{"formula": "ordered Rb0.5Na0.25K0.25H", "sg": "Cmmm", "xc": "revPBE0", "elastic Debye temperature [K]": 215.7}
{"formula": "intermetallic Sc2HfAg", "sg": "P4/mmm", "xc": "hybrid DFT (HSE06)", "formation energy [eV/atom]": -0.1}
{"formula": "Rb2CaMgAs2 (rubidium calcium magnesium arsenide)", "sg": "P-4m2", "xc": "DFT (LDA)", "electron effective mass [m_e]": 0.15}
{"formula": "AlVO4 (aluminum orthovanadate)", "sg": "P2/c", "xc": "SevenNet-l3i5 (machine-learned potential)", "remark": "without LO-TO splitting", "highest zone-center phonon [cm-1]": 768}
{"formula": "ordered Ge0.5Si2Sn0.5C2", "sg": "I-4", "xc": "vdW-DF2", "formation energy [eV/atom]": 0.2}
{"formula": "ordered Al1.5Ga0.5O3", "sg": "Pc", "xc": "DFT (r2SCAN)", "mean distance from Ga to its 6 nearest neighbours [Å]": 2.008, "mean distance from Al to its 6 nearest neighbours [Å]": 1.927}
{"formula": "Ca4ZnO5 (calcium zinc oxide)", "sg": "I4", "case": "strained +5.4% in shear between [001] and [110]", "xc": "DFT (r2SCAN)", "calculated smallest direct gap [eV]": 3.830}
{"formula": "Sn6STe5", "sg": "P-3m1", "xc": "DFT-PBEsol", "volume [Å³/atom]": 30}
{"formula": "ordered In0.5Ga0.25Al0.25N", "sg": "P-42m", "case": "-1% biaxial strain parallel to (001)", "xc": "DFT (r2SCAN)", "lattice constant a [Å]": 4.644, "lattice constant c [Å]": 4.817, "density [g/cm³]": 6.111, "mean distance to the nearest neighbour [Å]": 1.974, "shortest distance from Al to its first shell of neighbours [Å]": 1.908, "longest distance from Al to its first shell of neighbours [Å]": 1.908}
{"formula": "CsCaCO3F", "sg": "P-6m2", "xc": "DFT-PBEsol", "elastic constant C33 [GPa]": 87.04, "elastic constant C44 [GPa]": 17.74, "Poisson's ratio (Hill average)": 0.328, "longitudinal speed of sound in a polycrystal [km/s]": 4.633, "transverse speed of sound in a polycrystal [km/s]": 2.343, "elastic Debye temperature [K]": 311.3}
{"formula": "ordered Ba0.5Ca0.5FBr", "sg": "P4mm", "case": "in the unit cell of BaSrF2Br2", "xc": "DFT (r2SCAN)", "calculated band gap [eV]": 5.2}
{"formula": "Li2PbGeS4", "sg": "I-42m", "case": "-2.4% uniaxial strain along [001]", "measured": "unstrained Li2PbGeS4 (tetragonal, I-42m): a = 6.522, c = 7.76 Å (173 K), density = 4.244 g/cm³ (173 K, calculated from X-ray cell)", "xc": "DFT (r2SCAN)", "lattice constant a [Å]": 6.571, "lattice constant c [Å]": 7.683, "density [g/cm³]": 4.225, "mean distance to the nearest neighbour [Å]": 2.388, "shortest distance from Pb to its first shell of neighbours [Å]": 3.092, "longest distance from Pb to its first shell of neighbours [Å]": 3.161}
{"formula": "ZrSn2S5Se", "sg": "P3m1", "xc": "LDA (VWN)", "calculated smallest direct gap [eV]": 1.079}
{"formula": "Ti2CuPdGa2", "sg": "P-6m2", "xc": "DFT-PBEsol", "formation energy [eV/atom]": -0.5}
{"formula": "Y2NiP", "sg": "Amm2", "xc": "SevenNet-0 (machine-learned potential)", "volume [Å³/atom]": 20}
{"formula": "InGa2P3", "sg": "P3m1", "case": "+0.8% biaxial strain in the (0001) plane", "xc": "DFT-PBEsol", "calculated smallest direct gap [eV]": 0.891}